According to r2SCAN, an O atom (bonded to 2 In, 1 Ga and 1 Zn; 3.75 Å from the defect) at interstitial H (charge +1; as a hydroxyl; nearest metals Zn at 2.5 Å, In at 2.7 Å, Zn at 2.7 Å, In at 2.8 Å and In at 3.5 Å) in non-crystalline In–Ga–Zn oxide with [In]:[Ga]:[Zn] = 2:1:2 (remark: not checked against measurements; a learned potential made the glass; includes a lasting rearrangement of the glass; without the cell's charged background, about 0.2 eV higher per unit of positive charge; with the core hole its sign may differ) has an initial-state O 1s binding-energy shift (relative to its element's mean in the defect-free film) of 0.79 eV and an initial-state O 1s binding-energy shift (relative to the same atom without the defect) of 0.11 eV. According to r2SCAN, an O atom (of a hydroxyl; neighbours Ga at 1.88 Å (which has 5 O), Zn at 2.01 Å (3 O); H at 0.969 Å; 0.97 Å from the defect) at interstitial H (charge -1; as a hydroxyl; nearest metals Ga at 2.4 Å, Zn at 2.5 Å, Zn at 3.1 Å, Ga at 3.1 Å and Zn at 3.2 Å) in amorphous Ga-Zn oxide (Ga:Zn = 2:1) (remark: not checked against measurements; a learned potential made the glass; it may ionize in a larger cell; metals trap two of the electrons; without the cell's charged background, about 0.2 eV higher per unit of positive charge; with the core hole its sign may differ) has an initial-state O 1s binding-energy shift (relative to its element's mean in the defect-free film) of 0.04 eV and an initial-state O 1s binding-energy shift (relative to the same atom without the defect) of 0.27 eV.